zincblende aluminium phosphide (uniaxial [001] strain of -0.75%) was studied in DFT-LDA, where its E_strained − E_unstrained equals 0.316 meV atom⁻¹ and its σ_uniaxial (tensile > 0) equals -0.623 GPa.

tetragonal HfSi2N4 in I-42d was studied in DFT (PBEsol) (remark: doubtful: it includes the strain energy of another functional's geometry), where its enthalpy of formation equals -1.22 eV per atom.

Ba2ZrTiO6 in P4mm was studied in DFT (PBEsol), where its m_e* equals 0.70 m₀.

Within DFT (PBEsol), chalcopyrite ZnSnP2 in I-42d (remark: without LO-TO splitting) is found to have a top zone-centre optical mode of 350 cm^-1.

cubic LiPd2Mg in Fm-3m was studied in r2SCAN meta-GGA, where its bulk modulus B_0 equals 92 GPa.

Within DFT (PBEsol), trigonal TaVC2 in P3m1 (using the TaSiC2 cell parameters) is found to have a calculated electronic band gap of 0.00 eV.

Within PET-OMat-S (machine-learned potential), trigonal sulphur in P3_121 is found to have a C44 of 0.86 GPa and a ν_H of 0.236. When S (amorphous, glassy) is measured, the Poisson's ratio is 0.379 (273 K).

Within DFT (PBEsol), tetragonal ZnAl2 in I4/mmm (at 4 GPa) (remark: without LO-TO splitting) is found to have a top zone-centre optical mode of 300 cm^-1.